First-principles data

Q: What does HSE06 give for aluminum tantalate (space group I4₁md, tetragonal)?
A: The calculated smallest direct gap is 4.31 eV.